PBE gives trigonal MgCuSSe [P3m1, No. 156] a ρ<sub>calc</sub> of 3.721 g/cm^3, a mean distance to the closest neighbouring atom of 2.363 Å, a cell parameter a of 3.936 Å, a unit-cell edge length c of 6.614 Å and an average Cu-site bond length (4 nearest neighbors) of 2.395 Å.